First-principles data

Task: estimate the SCAN+rVV10 result for LiLuTe$_2$ in P$\bar{3}$m1, #164.
Answer: calculated band gap 1.22 eV

Q: What does HSE06 give for TaCoNiSi3 in R3m?
A: The calculated band gap is 0.15 eV.